When Mg on Hf's site next to W on Hf's site in monoclinic HfO2 (P21/c) (charge -1, spin 1/2, about C1 symmetry, nucleus: O with 1 W at 1.86 Å, 1 Hf at 2.09 Å and 1 Mg at 2.30 Å, 1.86 Å from the atom with the most spin) is calculated with HSE, the ¹⁷O principal hyperfine coupling constant (smallest in magnitude) is 5.07 MHz, the oxygen-17 hyperfine interaction tensor eigenvalue with the middle absolute value is 9.71 MHz, the principal component of A(¹⁷O) with the largest absolute value is -11.3 MHz and the core-polarisation term of the isotropic ¹⁷O HFCC is 1.86 MHz.